crystal & space group & case & functional & remark & result \\
\hline
Si(100)-(2×1), with one Cl on each dimer atom & - & surface Si atom (bonded to Cl and 2 Si, and to F of the adsorbate; 1.7 Å below the adsorbate-free surface's top heavy atom; one of 2 alike) beside reacted F2 (split into 2 × F (on Si)), coverage 0.85 per nm² & r²SCAN on r²SCAN+rVV10 geometries & other products may be lower & net Bader charge of the silicon atom in the ground state 1.52 e; QTAIM charge of Si in the presence of the core hole, including the hole's charge 0.79 e; spread of the Si 2p3/2 initial-state shifts across like atoms (highest minus lowest) 0.20 eV \\
clean monoclinic ZrO$_2$($\bar{1}$11) surface & - & Si atom (bonded to 3 C and Cl) of intact adsorbed SiMe3Cl, surface coverage 0.75 nm⁻² & r²SCAN on r²SCAN+rVV10 geometries & at best metastable, as a reacted form is lower & net Bader charge of the silicon atom in the ground state 2.79 e; QTAIM charge of Si in the presence of the core hole, including the hole's charge 1.85 e; extra electrons in the adsorbate's Bader volumes with the core hole relative to the ground state (overestimate of charge transfer) 0.12 \\
TiAl3 & I4/mmm & Si migration by the vacancy mechanism, on Al's site, paired with a vacancy of Al & r²SCAN & - & Bader charge of Si in the lowest-energy configuration -1.87 e; magnetic moment of the silicon atom in the minimum-energy configuration 0.0 Bohr magnetons; defect-induced volume change upon relaxation, lowest-energy state -6.5 Å3; d$_{min}$(Si-Al) in the lowest-energy configuration 2.66 Å; d$_{min}$(Si-Ti) in the lowest-energy configuration 2.80 Å \\
pristine CoSi$_2$(111) terminated by a complete Si–Co–Si triple layer & - & surface Si atom (bonded to 3 Co and 2 Si, and to Zn of the adsorbate; level with the adsorbate-free surface's top heavy atom; one of 3 alike) beside reacted ZnEt2 (split into C2H5Zn (on Co and Si) and C2H5 (on Si)), surface coverage 0.91 nm⁻² & r²SCAN on r²SCAN+rVV10 geometries & other products may be lower & net Bader charge of the silicon atom in the ground state 0.40 e; QTAIM charge of Si in the presence of the core hole, including the hole's charge -0.45 e \\
zinc blende SiGe & - & H$_\text{i}$-H$_\text{i}$ associate, an ordered alloy, charge 0, atom: Si with 4 Ge at 2.39 to 2.43 Å, 2.2 Å from the defect & r²SCAN & - & net Bader charge on Si in the ground state 0.33 e; shift in the QTAIM atomic charge of Si from its value in the defect-free crystal -0.02 e \\
sinoite (Si$_2$N$_2$O) & - & V$_\text{O}$-F$_\text{O}$ associate, charge -1, atom: Si with 1 F at 1.77 Å, 3 N at 1.79 to 1.93 Å and 1 Si at 2.44 Å, 1.2 Å from the defect & r²SCAN & - & net Bader charge on Si in the ground state 2.55 e; shift in the QTAIM atomic charge of Si from its value in the defect-free crystal -0.58 e \\
β-Si$_3$N$_4$ & - & V$_\text{N}$-O$_\text{N}$ associate, charge 0, on the N site with 3 Si at 1.73 Å and the N site with 3 Si at 1.73 to 1.74 Å, atom: Si with 2 N at 1.83 Å and 2 Si at 2.32 to 2.49 Å, 1.1 Å from the defect & r²SCAN & the vacancy's electrons may be shared out unevenly & net Bader charge on Si in the ground state 1.71 e; shift in the QTAIM atomic charge of Si from its value in the defect-free crystal -1.37 e \\
wurtzite ZnO & P63mc & Na on Zn's site next to Si on Zn's site, charge +1, atom: Si with 4 O at 1.63 to 1.67 Å, part of the defect & r²SCAN & - & net Bader charge on Si in the ground state 3.19 e \\